Simulation summary

HSE predicts that BaNi2Ge2 (space group I4/mmm) (geometry optimized at the r²SCAN level) has a G/A (ballistic) across (001) of 0.275 ×10¹⁵ S/m², a G/A (ballistic) across (100) of 0.624 ×10¹⁵ S/m², a G/A (ballistic) across (110) of 0.573 ×10¹⁵ S/m², a G/A (ballistic) across (101) of 0.621 ×10¹⁵ S/m² and a G/A (ballistic) across (111) of 0.575 ×10¹⁵ S/m². r²SCAN predicts that LuAu4 (space group I4/m) (geometry optimized at the r²SCAN level) has a G/A (ballistic) across (001) of 0.444 ×10¹⁵ S/m², a G/A (ballistic) across (100) of 0.443 ×10¹⁵ S/m², a G/A (ballistic) across (110) of 0.450 ×10¹⁵ S/m², a G/A (ballistic) across (101) of 0.470 ×10¹⁵ S/m² and a G/A (ballistic) across (111) of 0.475 ×10¹⁵ S/m². TASK gives B19 MoRh (space group Pmma) (remark: not checked against measurements; the lattice has imaginary phonons at 295 K in one or more functionals) a G/A (ballistic) across (111) of 1.28 ×10¹⁵ S/m² and a ballistic conductance per area, mean over all planes of 1.20 ×10¹⁵ S/m². GGA-PBEsol gives β-ZrSi (space group Cmcm) (crystal structure from r2SCAN, cell edges c, a, b in order of increasing length) a G/A (ballistic) across (001) of 0.351 ×10¹⁵ S/m², a G/A (ballistic) across (100) of 0.310 ×10¹⁵ S/m², a G/A (ballistic) across (010) of 0.307 ×10¹⁵ S/m², a G/A (ballistic) across (110) of 0.316 ×10¹⁵ S/m², a G/A (ballistic) across (101) of 0.307 ×10¹⁵ S/m² and a G/A (ballistic) across (011) of 0.354 ×10¹⁵ S/m². LAK gives ZrBe5 (space group P6/mmm) (geometry optimized at the r²SCAN level) a G/A (ballistic) across (0001) of 0.356 ×10¹⁵ S/m², a G/A (ballistic) across (10-10) of 0.396 ×10¹⁵ S/m², a G/A (ballistic) across (11-20) of 0.394 ×10¹⁵ S/m² and a G/A (ballistic) across (10-11) of 0.386 ×10¹⁵ S/m². r²SCAN with spin–orbit coupling predicts that ScPtSi (space group Pnma) (r2SCAN structure, axes b < a < c) has a G/A (ballistic) across (111) of 0.482 ×10¹⁵ S/m². GGA-PBEsol predicts that Al6Re (space group Cmcm) (r²SCAN meta-GGA geometry, axes labelled c, a, b from longest to shortest) has a G/A (ballistic) across (111) of 0.256 ×10¹⁵ S/m². r²SCAN predicts that Pt5ZnAs (space group P4/mmm) (geometry optimized at the r²SCAN level) has a G/A (ballistic) across (001) of 0.485 ×10¹⁵ S/m², a G/A (ballistic) across (100) of 0.497 ×10¹⁵ S/m², a G/A (ballistic) across (110) of 0.509 ×10¹⁵ S/m², a G/A (ballistic) across (101) of 0.505 ×10¹⁵ S/m² and a G/A (ballistic) across (111) of 0.511 ×10¹⁵ S/m². r²SCAN with spin–orbit coupling gives Ba3Hg10In (space group Immm) (relaxed using the r2SCAN functional, a the shortest axis and c the longest) a G/A (ballistic) across (111) of 0.245 ×10¹⁵ S/m². r²SCAN with spin–orbit coupling predicts that InTaSe2 (space group P-6m2) (geometry optimized at the r²SCAN level) (remark: the lattice has imaginary phonons at 295 K in one or more functionals) has a G/A (ballistic) across (0001) of 0.218 ×10¹⁵ S/m², a G/A (ballistic) across (10-10) of 0.356 ×10¹⁵ S/m², a G/A (ballistic) across (11-20) of 0.356 ×10¹⁵ S/m² and a G/A (ballistic) across (10-11) of 0.361 ×10¹⁵ S/m². HSE gives anti-CdI2-type Ti2O (geometry optimized at the r²SCAN level) a G/A (ballistic) across (0001) of 0.591 ×10¹⁵ S/m², a G/A (ballistic) across (10-10) of 0.407 ×10¹⁵ S/m², a G/A (ballistic) across (11-20) of 0.395 ×10¹⁵ S/m² and a G/A (ballistic) across (10-11) of 0.441 ×10¹⁵ S/m². r²SCAN predicts that SrAu2Al2 (space group P4/nmm) (geometry optimized at the r²SCAN level) has a G/A (ballistic) across (001) of 0.290 ×10¹⁵ S/m², a G/A (ballistic) across (100) of 0.632 ×10¹⁵ S/m², a G/A (ballistic) across (110) of 0.602 ×10¹⁵ S/m², a G/A (ballistic) across (101) of 0.606 ×10¹⁵ S/m² and a G/A (ballistic) across (111) of 0.589 ×10¹⁵ S/m².